Computed values

With r2SCAN meta-GGA, we obtain for the (001) face of cubic CsO4Cl (4.0 Å thin film) a specific surface energy of 0.08 J/m^2.
With PW91, we obtain for the (11-20) face of Zn5S4Se [R3m] (5.8 Å thin film) (remark: doubtful: it includes the strain energy of another functional's geometry) a specific surface energy of 0.51 J/m^2.
Calculations on the (11-20) face of InGa2Al2Sb5 [R3m] (6.6 Å thin film) with DFT (PBEsol) yield a specific surface energy of 0.57 J/m^2.
With PET-OMat-S (machine-learned potential), we obtain for the (110) surface of Heusler TaRu2Al [Fm-3m] (4.3 Å film) a specific surface energy of 2.50 J/m^2.